DFT results

zinc(II) selenide, Li-vacancy pair (LiZn–VSe), charge state -1, C_3v symmetry
functional: HSE06 at r²SCAN's lattice
remark: the structure may be metastable in r2SCAN
mean distance from Li to 3 Se neighbours (for the defect's Li, 64-site cell, one k-point): 2.449 Å